Calculated properties

Q: What does r²SCAN give for NiCu3 [Cmmm, No. 65]?
A: The calculated VBM–CBM gap is 0.00 eV.
As measured, Cu0.75Ni0.25 (alloy, Fm-3m) has a band gap of 0 eV (metallic, no gap).

Task: estimate the r²SCAN result for LiMnN [P4/nmm].
Answer: crystal density 4.13 g/cm³ and atomization energy per atom 3.74 eV atom⁻¹

Task: estimate the r²SCAN result for Sr2Co2ScN3 [Pmc2_1, No. 26].
Answer: mean atomic volume 16.6 Å³/atom

Q: What does r²SCAN give for NaBa2IrO6 [Fm-3m, No. 225]?
A: The magnetic moment per atom is 0.00 μ_B/atom.

Q: What does r²SCAN give for MgTi2Au [Pmmm]?
A: The heat of formation is -0.33 eV atom⁻¹.

Q: What does r²SCAN+U give for Cu2Cr2GeO6 [C2/m]?
A: The spin-spiral energy gain over the lowest collinear state is 0.0 meV per magnetic atom, the twist rate of the spin spiral is 0 ° per nm and the canting angle from collinear alignment of the spin spiral's closest spins that rotate relative to each other is 0.00 degrees.

Task: estimate the r²SCAN result for antiperovskite Mn3PtN [Pm-3m].
Answer: heat of formation -0.66 eV atom⁻¹

Task: estimate the r²SCAN+U result for ZrV2O5 [Cc].
Answer: mean atomic volume 10.9 Å³/atom

Q: What does r²SCAN give for Ti7Mo3Te16 [Cm]?
A: The incompressibility is 41 GPa.

Task: estimate the r²SCAN result for Na2TcPb [P4/mmm, No. 123].
Answer: mean atomic volume 25.2 Å³/atom

Task: estimate the r²SCAN+U result for Ruddlesden–Popper Sr3V2O7.
Answer: heat of formation -2.98 eV atom⁻¹

Q: What does r²SCAN give for NaCrTe2 [P6_3mc, No. 186]?
A: The incompressibility is 39 GPa.

Q: What does r²SCAN+U give for MnAlF7 [C2, No. 5]?
A: The first-step weight loss due to F2 release is 8.8 %.

Task: estimate the r²SCAN result for BaW2O7 [P-1, No. 2].
Answer: mean atomic volume 15.2 Å³/atom

Q: What does r²SCAN give for Au2TiSi [I4/mmm, No. 139]?
A: The crystal density is 12.24 g/cm³, the decomposition energy (negative if stable) is 102 meV atom⁻¹, the atomization energy per atom is 4.35 eV atom⁻¹ and the D(EF) is 0.52 per eV per atom.

Q: What does r²SCAN+U give for NiZr2O5 [P-1, No. 2]?
A: The crystal density is 5.95 g/cm³ and the decomposition energy (negative if stable) is 43 meV atom⁻¹.